Calculated properties

Task: estimate the r²SCAN result for Ni3Pt2Ge2Si3 (P3m1) (at p = 6 GPa).
Answer: density of electronic states g(E) within roughly 0.2 eV on either side of the Fermi level 0.406 states/eV per atom

Task: estimate the LDA result for Sn2ZrPb3O9 (P4mm) (remark: doubtful: it includes the strain energy of another functional's geometry).
Answer: formation energy -2.05 eV/atom

Task: estimate the HSE06@PBE result for GaBNAs (P-6m2).
Answer: calculated energy band gap 1.08 eV

Q: What does PET-OMat-S (machine-learned potential) give for NiSe2 (Pa-3) (+1.5% biaxial strain in the (111) plane)?
A: The elastic strain energy is 3.101 meV atom⁻¹ and the direction-averaged in-plane stress σip (positive for tension) is 1.869 GPa.